{"formula": "acetic acid adsorbed on amorphous Al2O3 with 7.2 OH per nm²", "case": "coverage 0.90 × 10¹⁴ cm⁻², molecular state", "xc": "r2SCAN+rVV10", "remark": "one small patch, and a learned potential made the glass; the surface is metastable, as it has a lower form", "shortest bond from adsorbate O to surface Al [Å]": 1.90, "shortest hydrogen bond (O-H···O, from the adsorbate's H to the acceptor) [Å]": 1.50, "largest change in O-H bond length on adsorption [Å]": 0.085, "largest change in C-O bond length on adsorption [Å]": -0.070, "largest change in C-C bond length on adsorption [Å]": -0.005}